## Sr2HfSnO6 (I4/m), -0.5% biaxial strain in the (001) plane
SevenNet-0 (machine-learned potential) results
volume: 13.7 Å³ per atom

## SrNi2S3O9 (P21)
r2SCAN results
magnetization M: 0.00 Bohr magnetons per atom